DFT results

Task: estimate the HSE06 + SOC result for the SiGe (87.5% Ge)/SiSn (6.25% Sn) heterojunction, (001) orientation, at the in-plane lattice constant of Si0.375Ge0.625.
Answer: ΔEc (Si0.9375Sn0.0625 relative to Si0.125Ge0.875) -0.580 eV, ΔEv (Si0.125Ge0.875 relative to Si0.9375Sn0.0625) 0.530 eV, calculated band gap Eg of Si0.125Ge0.875 0.834 eV and calculated band gap Eg of Si0.9375Sn0.0625 0.784 eV

Q: What does DFT-r2SCAN give for Rb2K2Ge9 [I4mm]?
A: The ρ_calc is 3.61 g/cm3, the E_hull (compound itself excluded from the hull) is 38 meV/atom and the cohesive energy is 3.07 eV/atom.

Task: estimate the r²SCAN+rVV10 result for cubic InP(110)/cubic RbH(100), fit 3.
Answer: ideal work of separation 0.630 J/m², smallest cross-interface atomic separation 1.85 Å and interface dipole barrier 2.99 eV

Q: What does r²SCAN+rVV10 give for hexagonal BeO(10-10)/hexagonal GaN(10-10)?
A: The ideal work of separation is 0.866 J/m² and the interface dipole barrier is -0.214 eV.

Q: What does r²SCAN+rVV10 give for cubic CaS(100)/cubic BaSnO3(100)?
A: The ideal work of separation is 2.01 J/m², the smallest cross-interface atomic separation is 2.46 Å and the interface dipole barrier is 0.142 eV.

Task: estimate the r²SCAN+rVV10 result for cubic NaBr(100)/cubic InAs(100), fit 2.
Answer: ideal work of separation 0.469 J/m², smallest cross-interface atomic separation 2.97 Å and interface dipole barrier -0.841 eV

Q: What does r²SCAN+rVV10 give for cubic GaAs(110)/cubic IrP3(110)?
A: The ideal work of separation is 1.70 J/m², the smallest cross-interface atomic separation is 2.25 Å and the interface dipole barrier is 0.202 eV.

Task: estimate the r²SCAN+rVV10 with HSE06 band edges result for a cubic ScPtSb(110)/SiC(100) [F-43m] stack, fit 2.
Answer: ΔEv (ScPtSb relative to SiC) 1.51 eV and ΔEc (ScPtSb relative to SiC) 0.0628 eV

Q: What does r²SCAN+rVV10 give for TaN(10-10) [P-6m2]/monoclinic HfO2(11-1)?
A: The smallest cross-interface atomic separation is 2.03 Å and the interface dipole barrier is 0.118 eV.

Task: estimate the r²SCAN+rVV10 result for R-3c Al2O3(01-12) on Pbcn MgNb2O6(010).
Answer: ideal work of separation 2.38 J/m², smallest cross-interface atomic separation 1.86 Å and interface dipole barrier 0.361 eV

Task: estimate the a dielectric-dependent hybrid + SOC result for K0.5Ag0.5NbO3/NaSbO3 on SrTiO3(001).
Answer: ΔEv (K0.5Ag0.5NbO3 relative to NaSbO3) 1.27 eV, calculated band gap Eg of K0.5Ag0.5NbO3 2.59 eV and calculated band gap Eg of NaSbO3 3.31 eV

Q: What does r²SCAN+rVV10 with HSE06 band edges give for Pm-3m BaZrO3(100) on Cmc21 Sr2Nb2O7(010)?
A: The ΔEv (BaZrO3 relative to Sr2Nb2O7) is 1.19 eV and the ΔEc (BaZrO3 relative to Sr2Nb2O7) is 1.81 eV.